Compound & Case & Functional & Remark & Transition-state energy (relative to the separated reactants) [eV] & Activation barrier (from the adsorbed state) [eV] & Reaction energy (from the separated reactants to the adsorbed products) [eV] \\
\hline
amorphous SiO2 with 4.1 OH per nm² & reaction [C6H14Si]H* + RuO4 → [C6H14Si]ORuO2(OH)* at a full inhibitor layer of butyl(dimethylamino)dimethylsilane (bound by SiMe2(nBu)(NMe2) + H* → SiC6H15* + C2H7N; 2.1 per nm²), 1.45 nm² cell & optB88-vdW//r²SCAN+rVV10 & not checked against measurements; one patch of a glass that a learned potential made; the slab has a lower form & 0.41 & 1.09 & -1.02 \\